{"formula": "InPd2Pu2", "sg": "P4/mbm, No. 127", "xc": "PBEsol+SOC", "remark": "not the ground state", "magnetic moment [μB/atom]": 1.9}
{"formula": "Bi2F8Ni", "sg": "C2/m, No. 12", "case": "sheet, 1L", "xc": "r²SCAN+rVV10", "remark": "not the ground state", "magnetic moment [μB/atom]": 0.2}
{"formula": "Au4Ba3", "case": "(010) film, around 12 angstroms thick, outermost gold swapped out for nickel", "xc": "DFT (PBEsol)", "magnetic moment [μB/atom]": 0.0}
{"formula": "FeGe2Nb", "sg": "P4/nmm, No. 129", "case": "(100)-oriented surface, 7.2 Å thick", "xc": "v2-sregTM", "magnetic moment [μB/atom]": 0.5}
{"formula": "CoNiPt2", "sg": "I4/mmm, No. 139", "case": "(100)-oriented surface, 5.7 Å thick", "xc": "r²SCAN+rVV10", "magnetic moment [μB/atom]": 1.0}
{"formula": "GdInNiPd3", "sg": "R3m, No. 160", "xc": "r2SCAN meta-GGA", "magnetic moment [μB/atom]": 1.1}
{"formula": "Fe2Al", "sg": "I4/mmm", "xc": "r2SCAN meta-GGA", "magnetic moment [μB/atom]": 1.6}
{"formula": "Al5CoCuPt", "sg": "P4mm, No. 99", "xc": "r2SCAN meta-GGA", "magnetic moment [μB/atom]": 0.1}
{"formula": "CoNiSi", "sg": "Pnma, No. 62", "case": "(110)-oriented surface, 8.8 Å thick", "xc": "DFT (PBEsol)", "magnetic moment [μB/atom]": 0.1}
{"formula": "MoS2SeTeV", "sg": "Pm, No. 6", "xc": "TM", "magnetic moment [μB/atom]": 0.1}
{"formula": "IrCo", "sg": "P-3m1", "xc": "TM", "magnetic moment [μB/atom]": 0.9}
{"formula": "HfTi2VO8", "sg": "Immm", "xc": "HSE06 hybrid DFT", "magnetic moment [μB/atom]": 0.1}
{"formula": "MoCo2", "sg": "Cmcm", "case": "(001) surface, 4.1 Å film", "xc": "r2SCAN meta-GGA", "magnetic moment [μB/atom]": 1.0}
{"formula": "CoF6MgSn", "sg": "P312, No. 149", "case": "(11-20)-oriented surface, 10.6 Å thick", "xc": "HISS", "magnetic moment [μB/atom]": 0.3}
{"formula": "Ir2NiO6", "sg": "P4_2/mnm, No. 136", "xc": "HSE06 hybrid DFT", "magnetic moment [μB/atom]": 0.2}
{"formula": "AlCu5", "case": "(10-10) film, ~8 Å thick ({11-20} of the parent hexagonal lattice), outermost Cu replaced by Co", "xc": "DFT (PBEsol)", "magnetic moment [μB/atom]": 0.5}
{"formula": "BaCoMnP2", "sg": "I-4m2, No. 119", "case": "(100)-oriented surface, 5.7 Å thick", "xc": "r²SCAN+rVV10", "remark": "doubtful", "magnetic moment [μB/atom]": 0.7}
{"formula": "Mn2Fe3Al3", "sg": "Immm", "case": "(010) surface, 5.9 Å film", "xc": "DFT (PBEsol)", "remark": "doubtful", "magnetic moment [μB/atom]": 0.5}
{"formula": "As3Fe2Ti4", "sg": "Amm2, No. 38", "case": "(010)-oriented surface, 22.1 Å thick", "xc": "DFT (PBEsol)", "magnetic moment [μB/atom]": 0.3}
{"formula": "CoCu4S7Sn2", "sg": "C2, No. 5", "xc": "r²SCAN+rVV10", "remark": "not the ground state", "magnetic moment [μB/atom]": 0.2}
{"formula": "trirutile O6Ta2V", "case": "(100)-oriented surface, 4.8 Å thick", "xc": "r²SCAN+rVV10", "remark": "not the ground state", "magnetic moment [μB/atom]": 0.3}
{"formula": "neptunium(IV) chloride", "sg": "I4_1/amd, No. 141", "xc": "DFT (PBEsol)", "magnetic moment [μB/atom]": 0.6}
{"formula": "Cu4O8Pd", "sg": "F-43m, No. 216", "xc": "PBEsol+SOC", "remark": "doubtful", "magnetic moment [μB/atom]": 0.0}
{"formula": "Co3Rh2", "sg": "I4/mmm, No. 139", "case": "(101)-oriented surface, 7.7 Å thick", "xc": "r2SCAN meta-GGA", "magnetic moment [μB/atom]": 1.5}